Simulation summary

At the SevenNet-l3i5 (machine-learned potential) level, In4Bi3Sb [P-43m] shows a mean atomic volume of 39 Å³ per atom.
At the LAK level, CuPt-type In0.5Ga0.5As (-1.5% biaxial strain parallel to (0001), zero out-of-plane strain) shows a theoretical bandgap of 0.4 eV. When unstrained In0.5Ga0.5As (alloy, F-43m) is measured, the band gap is 0.81 eV.